{"formula": "CdCl2-type MnCl2", "sg": "R-3m", "case": "on the lattice of CdCl2", "xc": "rev-vdW-DF2", "mean nearest-neighbor separation [angstrom]": 2.585, "avg. NN distance at the Mn site (6 neighbors) [angstrom]": 2.585}
{"formula": "Na", "sg": "P63/mmc, No. 194", "experiment": "a = 3.767, c = 6.154 Å (α)", "xc": "PBEsol", "remark": "doubtful", "mean nearest-neighbor separation [angstrom]": 3.711, "unit-cell edge length c [angstrom]": 6.095, "shortest Na nearest-neighbor distance [angstrom]": 3.711}
{"formula": "Ge3SiO8", "sg": "C2/m, No. 12", "case": "[100], [010] shear strain component = +2.25%", "xc": "PBEsol", "mean nearest-neighbor separation [angstrom]": 1.823, "minimum first-shell coordination distance d_min of Ge [angstrom]": 1.845, "longest Ge bond length in the first coordination shell [angstrom]": 1.924}
{"formula": "SnGe", "sg": "Pmma, No. 51", "case": "[100], [010] shear strain component = +2.25%", "xc": "PBE", "mean nearest-neighbor separation [angstrom]": 2.636, "minimum first-shell coordination distance d_min of Sn [angstrom]": 2.692, "longest Sn bond length in the first coordination shell [angstrom]": 2.825}
{"formula": "CoPt", "sg": "P-6m2, No. 187", "case": "same cell size and shape as CoCu", "xc": "PBEsol", "mean nearest-neighbor separation [angstrom]": 2.456, "avg. NN distance at the Pt site (12 neighbors) [angstrom]": 2.489}
{"formula": "BiAsO4", "sg": "Cmmm, No. 65", "case": "same cell size and shape as BiVO4", "xc": "PBE", "mean nearest-neighbor separation [angstrom]": 1.954, "avg. NN distance at the As site (6 neighbors) [angstrom]": 1.927}
{"formula": "Zr2Se3S", "case": "2D form", "xc": "PBEsol", "mean nearest-neighbor separation [angstrom]": 2.622, "separation of the outermost nuclei along the surface normal [angstrom]": 3.203, "unit-cell parameter a [angstrom]": 7.421, "avg. NN distance at the Zr site (6 neighbors) [angstrom]": 2.645}
{"formula": "PtSn4", "sg": "Ccce, No. 68", "case": "+1.5% (001) biaxial strain, out-of-plane dimension fixed", "xc": "LDA", "mean nearest-neighbor separation [angstrom]": 2.790, "minimum first-shell coordination distance d_min of Pt [angstrom]": 2.790, "longest Pt bond length in the first coordination shell [angstrom]": 2.796}
{"formula": "Hf2Rh", "sg": "I4/mcm, No. 140", "case": "+2% (100) biaxial strain, out-of-plane dimension fixed", "xc": "r2SCAN", "mean nearest-neighbor separation [angstrom]": 2.781, "minimum first-shell coordination distance d_min of Rh [angstrom]": 2.781, "longest Rh bond length in the first coordination shell [angstrom]": 2.888}
{"formula": "KBiRu2O6", "sg": "Imm2, No. 44", "case": "uniaxial [001] strain of -4.5%, laterally clamped", "xc": "r2SCAN", "mean nearest-neighbor separation [angstrom]": 2.045, "minimum first-shell coordination distance d_min of K [angstrom]": 2.425, "longest K bond length in the first coordination shell [angstrom]": 2.597}
{"formula": "CuY3S3TeSe", "sg": "P-6, No. 174", "case": "same cell size and shape as NaY3S3TeSe", "xc": "PBEsol", "mean nearest-neighbor separation [angstrom]": 2.508, "avg. NN distance at the Cu site (3 neighbors) [angstrom]": 2.229}
{"formula": "InFeO3", "sg": "R-3c, No. 167", "case": "same cell size and shape as InAlO3", "xc": "PBEsol", "mean nearest-neighbor separation [angstrom]": 1.944, "avg. NN distance at the Fe site (6 neighbors) [angstrom]": 1.913}
{"formula": "GaS", "case": "2D form, same cell size and shape as GaSe", "xc": "r2SCAN", "mean nearest-neighbor separation [angstrom]": 2.389, "separation of the outermost nuclei along the surface normal [angstrom]": 4.424, "avg. NN distance at the S site (3 neighbors) [angstrom]": 2.389}
{"formula": "B2 MnAu", "sg": "Pm-3m", "case": "+3% biaxial strain in the (111) plane, other dimensions held", "xc": "PBE", "mean nearest-neighbor separation [angstrom]": 2.776, "minimum first-shell coordination distance d_min of Mn [angstrom]": 2.776, "longest Mn bond length in the first coordination shell [angstrom]": 2.850}
{"formula": "Sr2WO5", "sg": "Pnma, No. 62", "case": "+3% (001) biaxial strain, out-of-plane dimension fixed", "xc": "PBE", "mean nearest-neighbor separation [angstrom]": 2.074, "minimum first-shell coordination distance d_min of O [angstrom]": 1.850, "longest O bond length in the first coordination shell [angstrom]": 2.129}
{"formula": "BiFeO3", "sg": "R3m, No. 160", "case": "same cell size and shape as BiRuO3", "xc": "PBE", "mean nearest-neighbor separation [angstrom]": 2.026, "avg. NN distance at the Fe site (6 neighbors) [angstrom]": 2.046}
{"formula": "SnCdSe2", "case": "2D form, same cell size and shape as SnHgSe2", "xc": "r2SCAN", "mean nearest-neighbor separation [angstrom]": 2.624, "separation of the outermost nuclei along the surface normal [angstrom]": 3.402, "avg. NN distance at the Cd site (3 neighbors) [angstrom]": 2.695}
{"formula": "Sr3GaPO7", "sg": "P63mc, No. 186", "case": "same cell size and shape as Ba3GaPO7", "xc": "PBE", "mean nearest-neighbor separation [angstrom]": 1.871, "mean distance between the Sr site and its first-shell neighbors [angstrom]": 2.640}
{"formula": "Co4HfZrSi4", "sg": "P4/mmm, No. 123", "case": "uniaxial [110] strain of +3.6%, laterally clamped", "xc": "r2SCAN", "mean nearest-neighbor separation [angstrom]": 2.367, "minimum first-shell coordination distance d_min of Hf [angstrom]": 2.872, "longest Hf bond length in the first coordination shell [angstrom]": 3.031}
{"formula": "TiSeTe", "sg": "P-6m2, No. 187", "case": "same cell size and shape as MoSeTe", "xc": "PBE+D3(BJ)", "mean nearest-neighbor separation [angstrom]": 2.646, "avg. NN distance at the Ti site (6 neighbors) [angstrom]": 2.646}
{"formula": "Ba2NbZrO6", "sg": "P4/mmm, No. 123", "case": "[110], [001] shear strain component = +4.5%", "xc": "PBE", "mean nearest-neighbor separation [angstrom]": 2.238, "minimum first-shell coordination distance d_min of O [angstrom]": 2.044, "longest O bond length in the first coordination shell [angstrom]": 2.147}
{"formula": "TeF4", "sg": "P212121, No. 19", "case": "[001], [010] shear strain component = +1.5%", "xc": "PBE+D3(BJ)", "mean nearest-neighbor separation [angstrom]": 1.961, "minimum first-shell coordination distance d_min of Te [angstrom]": 1.883, "longest Te bond length in the first coordination shell [angstrom]": 2.215}
{"formula": "Ba2ZrTiO6", "sg": "P4/mmm, No. 123", "case": "[001], [110] shear strain component = +1.5%", "xc": "PBE", "mean nearest-neighbor separation [angstrom]": 2.204, "minimum first-shell coordination distance d_min of O [angstrom]": 1.998, "longest O bond length in the first coordination shell [angstrom]": 2.125}
{"formula": "InSe", "case": "2D form, biaxial strain ε_∥ = -1%", "xc": "PBE", "mean nearest-neighbor separation [angstrom]": 2.672, "separation of the outermost nuclei along the surface normal [angstrom]": 5.421, "minimum first-shell coordination distance d_min of In [angstrom]": 2.672, "longest In bond length in the first coordination shell [angstrom]": 2.823}